Simulation summary

transition-state theory on optB88-vdW//r2SCAN+rVV10 gives bis(cyclopentadienyl)dimethylhafnium adsorbed on amorphous HfO2 with 6.7 OH/nm² (surface cell area 1.19 nm²) (remark: not checked against measurements; one patch of a glass that a learned potential made) an Arrhenius activation energy of molecular desorption at 250 °C of 1.22 eV, a log10 k_des (k_des in s⁻¹) for desorption of the intact molecule at 150 °C of 3.2, a log10 k_des (k_des in s⁻¹) for desorption of the intact molecule at 250 °C of 6.0, a log10 k_des (k_des in s⁻¹) for desorption of the intact molecule at 350 °C of 7.9 and a log10 k_des (k_des in s⁻¹) for desorption of the intact molecule at 450 °C of 9.2.
transition-state theory on rev-vdW-DF2//r2SCAN+rVV10 gives Mo(C6H6)2 adsorbed on a full inhibitor layer of acetic acid (bound by AcOH → C2H3O* + O* + ½ H2; 3.9 per nm²) on clean Mo(110) surface (surface cell area 1.54 nm²) (remark: not checked against measurements; a structure isn't fully relaxed; with estimated vibrations) an Arrhenius activation energy of molecular desorption at 250 °C of 0.94 eV, a log10 k_des (k_des in s⁻¹) for desorption of the intact molecule at 150 °C of 5.2, a log10 k_des (k_des in s⁻¹) for desorption of the intact molecule at 250 °C of 7.3 and a log10 k_des (k_des in s⁻¹) for desorption of the intact molecule at 350 °C of 8.8.